First-principles data

* pristine (0001) facet of β-phase Si₃N₄, surface N atom (bonded to 2 Si, and to Ru of the adsorbate; 0.2 Å below the adsorbate-free surface's top heavy atom) beside intact adsorbed RuCp2, adsorbate coverage of 0.67 per nm²: HSE06 ΔSCF on r2SCAN+rVV10 geometries (remark: its lab check passed, but had no case like this; the surface is metastable, as it has a lower form; partly dissociated, with a bond stretched by over 18%) core-level N 1s binding energy (from the vacuum level of the adsorbate-free surface, calibrated to one measured line) 402.78 eV, core-level N 1s binding-energy shift (relative to the substrate's own line) 0.12 eV